| Crystal | Functional | Interfacial dipole [eV] |
|---|---|---|
| AlAs(110) on trigonal GeO$_{2}$(10-10) | r2SCAN+rVV10 | -1.12 |